Computed values

crystal; space group; theory; V/N [A^3/atom]
Zn2Fe3CrO8; R-3m; r2SCAN+U; 10.7
La3AlO6; R-3, no. 148; hybrid DFT (HSE06); 15.2